When gaseous Zn(NiPr2) (name: (diisopropylamido)zinc) is calculated with ωB97X-D3(BJ), the zero point energy (ZPE) is 5.295 eV.

We ran transition-state theory on ωB97M-V//r2SCAN+rVV10 with a CCSD(T) cluster correction on the etch step (*Ge)(*GeH)(*Si)SiH + H2O(g) + H2O(g) → (*Ge)(*GeH)(*Si)Si(OH) + H2(g) + H2O(g) (H2O replacing H, with a second H2O as the proton's relay) on Si0.5Ge0.5(100)-(2×1), with one H on each dimer atom (at a site where one Si atom starts bonded to H at 1.49, Si at 2.36, Ge at 2.40, Ge at 2.45 Å, 1.22 nm² cell) (remark: r2SCAN+rVV10 missed its lab check on barriers; one random arrangement of the alloy) and found that its common logarithm of the elementary-step rate constant in s⁻¹ at 25 °C, referenced to the adsorbed state is -13.6, its common logarithm of the elementary-step rate constant in s⁻¹ at 250 °C, referenced to the adsorbed state is -3.5 and its common logarithm of the elementary-step rate constant in s⁻¹ at 600 °C, referenced to the adsorbed state is 1.7.

We ran r2SCAN on Li2IrIn (space group F-43m) and found that its unit cell dimension a is 6.264 Å.

When the reaction O-H* + IiPr → O* and (IiPr·H)* (IiPr = 1,3-diisopropylimidazol-2-ylidene) on a-Al2O3 with an OH site density of 7.2 sites/nm² (2.22 nm² cell, gas at 10 Pa) is calculated with transition-state theory on optB88-vdW//r2SCAN+rVV10 (remark: r2SCAN+rVV10 missed its lab check on sticking probabilities; no saddle was found; one patch of a glass that a learned potential made; the path is probably at a poor site; the slab has a lower form), the log10 of the site-normalized forward reaction rate in s⁻¹ at 250 °C, treating the reaction as irreversible is 4.3.